Computed values

GFN1-xTB (tight binding) run on ordered Ge0.4Si0.6C (P3m1), under biaxial strain of +3% in the (0001) plane finished: mean atomic volume = 12.3 Å^3/atom
GGA-PBE run on MgZrN2 (R-3m) finished: mean atomic volume = 11.6 Å^3/atom